| compound | case | functional | remark | d_min(B–Cl) [angstrom] | longest B-Cl bond distance [angstrom] | length of the shortest bond from boron to surface oxygen [angstrom] | d_max(B–O) to the surface [angstrom] | vertical distance above the highest heavy atom of the adsorbate-free surface [angstrom] |
|---|---|---|---|---|---|---|---|---|
| hydroxylated monoclinic ZrO2 (-111) facet with 4.5 μ-OH groups per nm² | B atom (in BCl2; bonded to 2 Cl, and to 2 O of the surface) of the adsorbed product of the step O-H* + BCl3 → O-BCl2* + HCl, coverage 0.75 per nm² | r2SCAN+rVV10 | the product may have lower forms | 1.93 | 2.04 | 1.36 | 1.44 | 0.3 |